Computed values

When RhPdCuAl (F-43m) (+3% biaxial strain in the (111) plane) is calculated with r2SCAN, the softest optical mode frequency at q = 0 (negative if unstable) is 155.7 cm^-1.